- CaGeN in P4/nmm, tetragonal: TPSS D(E) averaged from about 0.4 eV below to about 0.4 eV above E_F 0.169 states/eV per atom
- Ga4PSb3 in P-43m: PBEsol D(E) averaged from about 0.4 eV below to about 0.4 eV above E_F 0.059 states/eV per atom, shear modulus (VRH average) 34.12 GPa, E_Hill 85.48 GPa, C11 90.38 GPa, C12 41.14 GPa, C44 42.47 GPa
- Co2Ga2Ge in P-3m1, trigonal, Ga-site Si (SiGa), 1 in 12: HISS D(E) averaged from about 0.4 eV below to about 0.4 eV above E_F 0.370 states/eV per atom
- GeSi6C in Amm2, neutral Si vacancy (next to 1 C), 64-atom cell: HSE12 D(E) averaged from about 0.4 eV below to about 0.4 eV above E_F 0.058 states/eV per atom
- Os2B3 in P6_3/mmc, hexagonal: optB88-vdW D(E) averaged from about 0.4 eV below to about 0.4 eV above E_F 0.186 states/eV per atom
- enargite-type Cu3SbS4: GAM D(E) averaged from about 0.4 eV below to about 0.4 eV above E_F 0.217 states/eV per atom
- SrMgCu10 in Pmmm, neutral Cu vacancy (site 4 of 5), 24-atom cell: HISS D(E) averaged from about 0.4 eV below to about 0.4 eV above E_F 0.258 states/eV per atom
- Y3Zn2Al7 in C2/m, monoclinic, Y-site Ti (TiY) (16-fold site), 1 in 9: HSE06 D(E) averaged from about 0.4 eV below to about 0.4 eV above E_F 0.329 states/eV per atom
- TiTaCo2Al4 in P4mm, tetragonal: r2SCAN D(E) averaged from about 0.4 eV below to about 0.4 eV above E_F 0.626 states/eV per atom
- Cs2TaBr6 in Fm-3m, neutral Cs vacancy, 36-atom cell: PBEsol D(E) averaged from about 0.4 eV below to about 0.4 eV above E_F 0.751 states/eV per atom
- Sr5Pd2Sn in Fmmm, orthorhombic, Sn-site Bi (BiSn), 1 in 4: r2SCAN D(E) averaged from about 0.4 eV below to about 0.4 eV above E_F 0.587 states/eV per atom
- Ni3Cu3Al2 in R3m, Pt substituting for Cu (next to 4 Al, 1 Cu and 3 Ni), 1 in 12: rMS-RPBEl D(E) averaged from about 0.4 eV below to about 0.4 eV above E_F 0.541 states/eV per atom
- Ti4P3 in I-43d: HSE06 D(E) averaged from about 0.4 eV below to about 0.4 eV above E_F 0.504 states/eV per atom
- Sr2PdCu4Sb3 in C222: r2SCAN D(E) averaged from about 0.4 eV below to about 0.4 eV above E_F 0.274 states/eV per atom
- SnSi3 in P3m1: AM05 D(E) averaged from about 0.4 eV below to about 0.4 eV above E_F 0.090 states/eV per atom
- Ca2Pt7ZnP3 in I-4m2, tetragonal: HISS D(E) averaged from about 0.4 eV below to about 0.4 eV above E_F 0.219 states/eV per atom
- BaNi4Au8 in I4/mmm, tetragonal: SCAN+rVV10 D(E) averaged from about 0.4 eV below to about 0.4 eV above E_F 0.808 states/eV per atom
- TiAl7 in P2/m, monoclinic, Ti-site Ta (TaTi), 1 in 4: r2SCAN D(E) averaged from about 0.4 eV below to about 0.4 eV above E_F 0.438 states/eV per atom
- Ti2RuPt5 in Pbam, neutral Ru-on-Pt antisite (site 3 of 3), 32-atom cell: r2SCAN D(E) averaged from about 0.4 eV below to about 0.4 eV above E_F 0.519 states/eV per atom
- SrCu2SnSb2 in P-3m1, trigonal, neutral Sn-on-Sr antisite (SnSr), 24-atom cell: r2SCAN+SOC (remark: doubtful) D(E) averaged from about 0.4 eV below to about 0.4 eV above E_F 0.229 states/eV per atom
- Ta4W3Ir in Pmmm, Nb substituting for Ta (next to 2 Ir and 6 W), 1 in 16: r2SCAN+SOC D(E) averaged from about 0.4 eV below to about 0.4 eV above E_F 0.481 states/eV per atom
- A15 V3Pd in Pm-3n, Cd substituting for Pd, 1 in 8: HISS D(E) averaged from about 0.4 eV below to about 0.4 eV above E_F 0.639 states/eV per atom
- TiNb2As in P1, triclinic, neutral Nb vacancy (VNb) (14-fold site), 32-atom cell: mBEEF D(E) averaged from about 0.4 eV below to about 0.4 eV above E_F 0.830 states/eV per atom
- VW2MoSi8 in P4/mmm: HSE06 D(E) averaged from about 0.4 eV below to about 0.4 eV above E_F 0.180 states/eV per atom
- Sr2IrO4 in I4/mmm, tetragonal: r2SCAN D(E) averaged from about 0.4 eV below to about 0.4 eV above E_F 0.318 states/eV per atom, near-E_F spin polarization -38.47 %
- SrMoF6 in R-3: PBEsol (remark: doubtful: the average over energy may be far from the value at the Fermi level itself, and can even change the other way) D(E) averaged from about 0.4 eV below to about 0.4 eV above E_F 0.515 states/eV per atom
- Ag3CuAl2 in P3m1, trigonal, Al-site Ga (GaAl) (site 2 of 2), 1 in 8: HSE06 D(E) averaged from about 0.4 eV below to about 0.4 eV above E_F 0.246 states/eV per atom
- SrZr2Pt2 in I4/mmm, tetragonal: HSE06 D(E) averaged from about 0.4 eV below to about 0.4 eV above E_F 0.450 states/eV per atom
- Ba2Sr2Zn in I4/mmm, tetragonal, Ba-site Ca (CaBa), 10% Ca: PBEsol D(E) averaged from about 0.4 eV below to about 0.4 eV above E_F 1.161 states/eV per atom
- PtCuTe4 in P2/m, monoclinic, Cu-site Co (CoCu), 1 in 8: v2-sregTM D(E) averaged from about 0.4 eV below to about 0.4 eV above E_F 0.492 states/eV per atom
- Ta3NbPt4Si4 in Pm: r2SCAN D(E) averaged from about 0.4 eV below to about 0.4 eV above E_F 0.493 states/eV per atom, excess enthalpy over a mechanical mixture of Pnma NbPtSi and Pnma TaPtSi -1.368 meV/atom
- ZrTaC2 in P3m1, neutral Zr-on-Ta antisite (site 1 of 3), 36-atom cell: r2SCAN+SOC D(E) averaged from about 0.4 eV below to about 0.4 eV above E_F 0.249 states/eV per atom